With HSE06@PBE, we obtain for CsH2PO4 (P21/m) ((001) plane strained biaxially by +1.5%, remaining dimensions unchanged) a calculated lowest direct band-gap energy E_dir of 6.829 eV.

With GW (G0W0 from PBE), we obtain for A-type La2O3 (+1.5% strain applied along the [1-100] axis) a calculated lowest direct band-gap energy E_dir of 5.521 eV. Experimentally, La2O3 (C-form, Ia-3) has an optical gap of 5.6 eV (film, onset of strong absorption, UV absorption edge).

With HSE06@PBE, we obtain for InAl2N3 (P3m1) (using the GaAl2N3 cell parameters) a calculated lowest direct band-gap energy E_dir of 2.768 eV.

With DFT-PBE, we obtain for La2PbSnO6 (R-3) (+2.4% strain applied along the [11-20] axis) a calculated lowest direct band-gap energy E_dir of 2.922 eV.

Calculations on Cu2GaAlO4 (P-3m1) with GW (G0W0 from PBE) yield a calculated lowest direct band-gap energy E_dir of 3.524 eV.

With HSE03, we obtain for ThGeO4 (I41/a) ((001) plane strained biaxially by +1.5%, remaining dimensions unchanged) a calculated lowest direct band-gap energy E_dir of 5.597 eV.

Calculations on SnGeS2 (P4mm) with DFT (LDA) (remark: doubtful: the gap is so narrow that the bands may be crossed or inverted) yield a calculated lowest direct band-gap energy E_dir of 0.298 eV.

Calculations on ZrO2 (P42/nmc) (+3.6% biaxial strain in the (001) plane) with DFT-PBEsol yield a calculated lowest direct band-gap energy E_dir of 3.361 eV. Experimentally, ZrO2 (tetragonal, P42/nmc) has a smallest direct gap of 5.87 eV (film, nanostructure, 5 nm layers in Al2O3 nanolaminate, Al2O3 absorption subtracted, optical transmission and reflection).

Calculations on In2ScAlN4 (I-4) (using the In2GaAlN4 cell parameters) with LAK yield a calculated lowest direct band-gap energy E_dir of 2.846 eV.

With r2SCAN+D3(BJ), we obtain for ordered TiS0.25Se1.75 (P3m1) (using the Mo4SSe7 cell parameters) (remark: doubtful: the gap is so narrow that the bands may be crossed or inverted) a calculated lowest direct band-gap energy E_dir of 0.428 eV.

With MS2, we obtain for ordered GaP0.75As0.25 (Cm) a calculated lowest direct band-gap energy E_dir of 1.420 eV.

Calculations on cubic perovskite CsCdF3 (Pm-3m) (using the CsHgF3 cell parameters) with hybrid DFT (HSE06) yield a calculated lowest direct band-gap energy E_dir of 6.256 eV.

With GW (G0W0 from PBE), we obtain for WZ AlAs ((0001) plane strained biaxially by +3%, remaining dimensions unchanged) a calculated lowest direct band-gap energy E_dir of 1.994 eV. Experimentally, unstrained AlAs (zincblende, F-43m) has a smallest direct gap of 3.14 eV (300 K, transmission).

Calculations on ScYN2 (C2/m) with vdW-DF yield a calculated lowest direct band-gap energy E_dir of 0.681 eV.

With AM05, we obtain for ordered Zr0.5Hf0.5O2 (P-4m2) ((001) in-plane biaxial strain of +2%) a calculated lowest direct band-gap energy E_dir of 3.930 eV.

Calculations on Cs3TaO8 (I-42m) with HSE06@PBE yield a calculated lowest direct band-gap energy E_dir of 5.692 eV.